Simulation summary

[one-shot HSE06 on r2SCAN+rVV10 orbitals and geometries] t-HfO2 (101) slab in vacuum (P42/nmc, 5 cation layers), indexed on a 3.6 × 3.6 × 5.2 Å cell, in-plane lattice relaxed, with areas as cut, bare (remark: not checked against measurements; the film left that phase as it relaxed, and what it became depends on the search): excess energy per surface area (mean of both faces, relative to the crystal) = 0.695 J/m², energy relative to the bulk monoclinic (P21/c) phase = 349.3 meV per cation
[PBEsol on r2SCAN+rVV10 geometries] t-ZrO2 (100) slab in vacuum (P42/nmc, 3 cation layers), indexed on a 3.6 × 3.6 × 5.2 Å cell, bare (remark: not checked against measurements; the film left that phase as it relaxed, and what it became depends on the search): excess energy per surface area (mean of both faces, relative to the crystal) = 1.296 J/m², energy relative to the bulk monoclinic (P21/c) phase = 1087.3 meV per cation, magnitude of the difference between its faces' vacuum levels = 0.08 eV
[one-shot HSE06 on r2SCAN+rVV10 orbitals and geometries] free-standing (001) slab of polar orthorhombic (Pca21) Hf0.5Zr0.5O2 with 6 cation layers, polar axis c, Hf and Zr in alternate planes, with 1 × (O replaced by 2 Cl) on each face per 26 Å² cell, faces named by its polarization as cut (remark: not checked against measurements; the film left that phase as it relaxed, and what it became depends on the search): excess energy per surface area (mean of both faces, relative to the crystal and free HCl and H2O at 0 K) = 0.980 J/m², energy relative to the bulk monoclinic (P21/c) phase and free HCl and H2O at 0 K = 336.4 meV per cation